Within r2SCAN+rVV10, a surface Hf atom (bonded to 7 O; 3.1 Å below the adsorbate-free surface's top heavy atom) beside intact adsorbed TiF4 on a-HfO2 functionalized with OH at 6.7 groups/nm² (coverage 0.84 per nm²) (remark: one small patch, and a learned potential made the glass; partly dissociated, with a bond stretched by over 18%; a bond of the surface opens) is found to have a distance from Hf to its nearest bonded O neighbour of 2.07 Å and a longest Hf-O bond distance of 2.23 Å.